Task: estimate the HSE06-D3(BJ)//r²SCAN+rVV10 result for the reaction OH* + aniline → NHPh* + H2O on hydroxylated monoclinic ZrO2(-111) facet bearing 4.5 bridging OH groups per square nanometer (slab cell with a surface area of 1.33 nm²) (remark: r2SCAN+rVV10 missed its lab check on barriers).
Answer: transition-state energy (relative to the separated reactants) -1.37 eV

Q: What does r²SCAN+rVV10 give for the reaction O-H* + Hf(NMe2)4 → O-Hf(NMe2)3* + HNMe2 (Hf(NMe2)4 = tetrakis(dimethylamido)hafnium) at a full inhibitor layer of methoxytrimethylsilane (bound by SiMe3(OMe) + H* → SiC3H9* + CH4O; 2.5 per nm²) on amorphous HfO2 surface bearing 6.7 OH groups per nm² (slab cell with a surface area of 1.19 nm²) (remark: not checked against measurements; a surface atom is drawn up, over an unknown barrier; one patch of a glass that a learned potential made; the top may be a constrained point on the way into the layer)?
A: The transition-state energy (relative to the separated reactants) is 0.73 eV, the activation barrier (from the adsorbed state) is 1.62 eV and the shift of the transition-state energy by the inhibitor (inhibited less uninhibited surface, each at its best site) is 2.79 eV.

Q: What does rev-vdW-DF2//r²SCAN+rVV10 give for the reaction O-H* + TiCl4 → O-TiCl3* + HCl at a full inhibitor layer of butanethiol (bound by BuSH + OH* → C4H9S* + H2O; 2.7 per nm²) on amorphous TiO2 with 4.1 OH per nm² (1.46 nm² cell) (remark: not checked against measurements; an unconfirmed saddle; one patch of a glass that a learned potential made)?
A: The transition-state energy (relative to the separated reactants) is -0.50 eV, the activation barrier (from the adsorbed state) is 0.80 eV and the shift of the transition-state energy by the inhibitor (inhibited less uninhibited surface, each at its best site) is 0.30 eV.

Task: estimate the optB88-vdW//r²SCAN+rVV10 result for the reaction MoCl5 → MoCl4* + Cl* at a full inhibitor layer of butanethiol (bound by BuSH + OH* → C4H9S* + H2O; 4.1 per nm²) on amorphous WO3 with 4.1 OH per nm² (a model of tungsten's native oxide) (1.46 nm² cell) (remark: not checked against measurements; from a constrained structure, not a true saddle; one patch of a glass that a learned potential made).
Answer: transition-state energy (relative to the separated reactants) -0.92 eV and shift of the transition-state energy by the inhibitor (inhibited less uninhibited surface, each at its best site) -0.11 eV

Q: What does optB88-vdW//r²SCAN+rVV10 give for the reaction HfCl4 → HfCl3* + Cl* at a full inhibitor layer of butylphosphonic acid (bound by BuPO3H2 → PC4H10O3* + ½ H2; 5.4 per nm²), less one molecule per cell, on bare W(110) (1.48 nm² cell) (remark: not checked against measurements; the inhibitors move aside, over an unknown barrier; the reference layer relaxed to a lower form; the top may be a constrained point on the way into the layer)?
A: The transition-state energy (relative to the separated reactants) is 0.45 eV and the shift of the transition-state energy by the inhibitor (inhibited less uninhibited surface, each at its best site) is 2.90 eV.

Task: estimate the r²SCAN+rVV10 result for the reaction O-H* + RuO4 → O* and (RuO4·H)* on TiN(111) + 1 ML O (next-layer N sites) + 1/3 ML H (on O) (slab cell with a surface area of 0.93 nm²) (remark: this method missed its lab check on barriers).
Answer: transition-state energy (relative to the separated reactants) -3.49 eV

Task: estimate the ωB97M-V//r²SCAN+rVV10 result for the reaction [C2F3O2]* + Ru(EtCp)2 → EtCp* + [C2F3O2]Ru(EtCp) (Ru(EtCp)2 = bis(ethylcyclopentadienyl)ruthenium) at a full inhibitor layer of CF3COOH (bound by CF3COOH + NH2* → C2O2F3* + NH3; 3.4 per nm²), less one molecule per cell, on a-Si3N4 with 4.3 NH2/nm² and 4.3 NH/nm² (slab cell with a surface area of 1.16 nm²) (remark: not checked against measurements; from a constrained structure, not a true saddle; its edge-sharing tetrahedra may be unusually reactive; one patch of a glass that a learned potential made; the slab has a lower form).
Answer: transition-state energy (relative to the separated reactants) 4.15 eV and activation barrier (from the adsorbed state) 5.13 eV

Task: estimate the rev-vdW-DF2//r²SCAN+rVV10 result for the reaction O-H* + AlMe2(OiPr) → O-AlMe2* + iPrOH (AlMe2(OiPr) = isopropoxodimethylaluminium) at a full inhibitor layer of bis(dimethylamino)dimethylsilane (bound by SiMe2(NMe2)2 + H* → SiC4H12N* + C2H7N; 1.8 per nm²) on amorphous Al2O3 surface bearing 7.2 OH groups per nm² (slab cell with a surface area of 1.11 nm²) (remark: not checked against measurements; one patch of a glass that a learned potential made; the slab has a lower form).
Answer: transition-state energy (relative to the separated reactants) -0.35 eV, activation barrier (from the adsorbed state) 1.33 eV, shift of the transition-state energy by the inhibitor (inhibited less uninhibited surface, each at its best site) 1.81 eV, reaction energy (from the separated reactants to the adsorbed products) -0.83 eV and reaction energy (from the separated reactants to the separated products) -0.49 eV

Q: What does ωB97M-V//r²SCAN+rVV10 give for the reaction O-[C3H9Si]* + AlCl3 → O-AlCl2* + [C3H9Si]Cl at a full inhibitor layer of (dimethylamino)trimethylsilane (bound by SiMe3(NMe2) + H* → SiC3H9* + C2H7N; 0.7 per nm²) on methyl-terminated amorphous SiO2 with residual OH (2.8 Si-CH3 and 1.4 OH per nm²), a model of SiOCH (slab cell with a surface area of 1.45 nm²) (remark: not checked against measurements; one patch of a glass that a learned potential made; the slab may have a lower form)?
A: The transition-state energy (relative to the separated reactants) is 0.04 eV, the activation barrier (from the adsorbed state) is 1.30 eV, the reaction energy (from the separated reactants to the adsorbed products) is -1.05 eV and the reaction energy (from the separated reactants to the separated products) is 0.05 eV.

Q: What does optB88-vdW//r²SCAN+rVV10 give for the reaction Hf(NMe2)4 → C8H23HfN4* + H* (by C-H scission; Hf(NMe2)4 = tetrakis(dimethylamido)hafnium) at a full inhibitor layer of acetic acid (bound by AcOH → C2H3O2* + ½ H2; 6.8 per nm²), less one molecule per cell, on bare Co(0001) slab (slab cell with a surface area of 1.47 nm²) (remark: not checked against measurements; an unconfirmed saddle)?
A: The transition-state energy (relative to the separated reactants) is 0.51 eV and the activation barrier (from the adsorbed state) is 1.50 eV.

Task: estimate the r²SCAN on r²SCAN+rVV10 geometries result for the reaction Si-N + HF → Si-F + H-N of one molecule with one Si-N bond in amorphous phase of Si4O5N2 (one representative 1.71 Å bond, attacked Si coordinated by 1 O and 3 N, leaving N by 3 Si at 113° and 119° to that bond) (remark: barely checked against measurements; a learned potential made the glass; probably about 0.2 eV too low, to judge by coupled cluster on molecules; the attacked bond doesn't fully break).
Answer: transition-state energy (relative to the free gas and the empty glass) 1.18 eV and activation barrier (from the molecule's lowest state beside the bond) 1.55 eV

Task: estimate the optB88-vdW//r²SCAN+rVV10 result for the reaction MoCl5 → MoCl4* + Cl* at a full inhibitor layer of imidazole (bound by imidazole → C3H3N2* + ½ H2; 5.9 per nm²) on bare Mo(110) slab (slab cell with a surface area of 1.54 nm²) (remark: not checked against measurements).
Answer: transition-state energy (relative to the separated reactants) -1.64 eV and reaction energy (from the separated reactants to the adsorbed products) -2.90 eV

Q: What does HSE06-D3(BJ)//r²SCAN+rVV10 give for the reaction PH3(g) → PH2* + H* (dissociative adsorption) at the two atoms of one dimer (bare Si and bare Si) on clean Si(001)-(2×1) with a single subsurface Ga dopant atom just under the site (lateral cell area of 2.36 nm²) (remark: r2SCAN+rVV10 missed its lab check on barriers)?
A: The transition-state energy (relative to the separated reactants) is -0.59 eV and the reverse barrier is 1.75 eV.

Q: What does optB88-vdW//r²SCAN+rVV10 give for the reaction HfCp(NMe2)3 → Hf(C5H5)(NMe2)2* + NMe2* (HfCp(NMe2)3 = (cyclopentadienyl)tris(dimethylamido)hafnium) at a full inhibitor layer of butylamine (bound by BuNH2 → C4H10N* + ½ H2; 2.5 per nm²) on bare Ru(0001) slab (slab cell with a surface area of 1.57 nm²) (remark: not checked against measurements; an unconfirmed saddle; the inhibitors move aside, over an unknown barrier)?
A: The transition-state energy (relative to the separated reactants) is 1.45 eV, the activation barrier (from the adsorbed state) is 2.54 eV and the shift of the transition-state energy by the inhibitor (inhibited less uninhibited surface, each at its best site) is 3.16 eV.

Task: estimate the rev-vdW-DF2 on r²SCAN+rVV10 geometries result for the reaction Nb-O + H2O → Nb-OH + H-O of one molecule with one Nb-O bond in amorphous phase of Nb2O5 (search over bonds of this kind, lowest result) (remark: barely checked against measurements; a learned potential made the glass; probably about 0.2 eV too low, to judge by coupled cluster on molecules; the search is unsure in glasses with a metal; the molecule may have easier ways to react; the attacked bond doesn't fully break).
Answer: transition-state energy (relative to the free gas and the empty glass) -0.23 eV

Task: estimate the r²SCAN on r²SCAN+rVV10 geometries result for the reaction Si-N + NH3 → Si-NH2 + H-N of one molecule with one Si-N bond in hydrogenated amorphous silicon nitride (SiN:H) with 20% H (modelled as Si44N62H26) (lowest found in a search over such bonds) (remark: barely checked against measurements; the glass is a bond-switching model; probably about 0.2 eV too low, to judge by coupled cluster on molecules; includes a lasting rearrangement of the glass).
Answer: transition-state energy (relative to the free gas and the empty glass) 0.43 eV

Task: estimate the ωB97M-V//r²SCAN+rVV10 result for the reaction O-H* + WF6 → O-WF5* + HF (first ligand exchange) on hydroxylated wurtzite ZnO(0001) with 5.6 bridging OH/nm² (lateral cell area of 1.08 nm²) (remark: r2SCAN+rVV10 missed its lab check on barriers; a higher saddle may lie on the way; the polar slab has an unscreened field).
Answer: transition-state energy (relative to the separated reactants) -1.22 eV and reverse barrier (from the adsorbed products) 1.25 eV

Task: estimate the optB88-vdW//r²SCAN+rVV10 result for the reaction Mo(PhEt)2 → Mo(PhEt)* + PhEt (Mo(PhEt)2 = bis(ethylbenzene)molybdenum) on amorphous Ta2O5 surface bearing 4.7 OH groups per nm² (slab cell with a surface area of 1.27 nm²) (remark: r2SCAN+rVV10 missed its lab check on barriers; a lower path may exist; from a constrained structure, not a true saddle; one patch of a glass that a learned potential made; the slab has a lower form).
Answer: transition-state energy (relative to the separated reactants) 0.81 eV

Task: estimate the rev-vdW-DF2//r²SCAN+rVV10 result for the reaction SiMe3(NMe2) → SiMe3* + NMe2* (SiMe3(NMe2) = (dimethylamino)trimethylsilane) on amorphous MoO3 with 4.1 OH/nm² (model of the native oxide on Mo) (slab cell with a surface area of 1.46 nm²) (remark: r2SCAN+rVV10 missed its lab check on barriers; one patch of a glass that a learned potential made).
Answer: transition-state energy (relative to the separated reactants) 0.28 eV

Q: What does PBE0-D3(BJ) on r²SCAN+rVV10 geometries give for the reaction Si-H + H2S → Si-SH + H2 of one molecule with one Si-H bond in amorphous hydrogenated silicon carbonitride (a-SiCN:H) containing 39 at.% hydrogen (Si36N22C28H54 model) (at one 1.5 Å bond picked for a low product, with the attacked Si bonded to 1 H, 1 N and 2 C, and the leaving H to 1 Si) (remark: barely checked against measurements; the glass is a bond-switching model; probably about 0.2 eV too low, to judge by coupled cluster on molecules)?
A: The transition-state energy (relative to the free gas and the empty glass) is 1.69 eV and the activation barrier (from the molecule's lowest state beside the bond) is 2.17 eV.

Task: estimate the r²SCAN+rVV10 result for the reaction Si-H + H2 → Si-H + H2 of one molecule with one Si-H bond in hydrogenated amorphous silicon (a-Si:H) containing 10% hydrogen (H12Si108 supercell) (at a 1.5 Å bond chosen as representative, where the Si under attack has one H neighbor at 1.50 Å and three Si at 2.38, 2.39 and 2.41 Å, and the leaving H is bound to 1 Si) (remark: barely checked against measurements; a learned potential made the glass; other bonds change too; some cells of the glass have a lower form; probably about 0.2 eV too low, to judge by coupled cluster on molecules).
Answer: transition-state energy (relative to the free gas and the empty glass) 2.47 eV

Task: estimate the rev-vdW-DF2 on r²SCAN+rVV10 geometries result for the reaction B-O + H2O → B-OH + H-O of one molecule with one B-O bond in amorphous Si28B6P4O75 (BPSG, 3 B : 2 P : 14 Si) (search over bonds of this kind, lowest result) (remark: barely checked against measurements; the glass is a bond-switching model; probably about 0.2 eV too low, to judge by coupled cluster on molecules).
Answer: transition-state energy (relative to the free gas and the empty glass) 0.32 eV

Q: What does rev-vdW-DF2 on r²SCAN+rVV10 geometries give for the reaction Si-CH3 + H2O → Si-OH + CH4 of one molecule with one Si-CH3 bond in porous organosilicate glass (SiCOH) with a CH3:Si ratio of 2:3 (Si27C18O45H54 model) (for one 1.84 Å Si–C bond selected for low product energy, attacked Si coordinated by 3 O and 1 C, leaving C by 3 H and 1 Si, at 110°, 111° and 111° to the breaking bond) (remark: barely checked against measurements; the glass is a bond-switching model; probably about 0.2 eV too low, to judge by coupled cluster on molecules)?
A: The transition-state energy (relative to the free gas and the empty glass) is 1.83 eV and the activation barrier (from the molecule's lowest state beside the bond) is 1.93 eV.

Task: estimate the r²SCAN+rVV10 result for the reaction Hf(NEtMe)4 → Hf(NEtMe)3* + NEtMe* (Hf(NEtMe)4 = tetrakis(ethylmethylamido)hafnium) at a full inhibitor layer of 3-hexyne (bound by hexyne → C6H9* + ½ H2; 2.7 per nm²) on bare Cu(111) (1.48 nm² cell) (remark: not checked against measurements; an unconfirmed saddle).
Answer: transition-state energy (relative to the separated reactants) 2.04 eV, activation barrier (from the adsorbed state) 2.85 eV and shift of the transition-state energy by the inhibitor (inhibited less uninhibited surface, each at its best site) 3.56 eV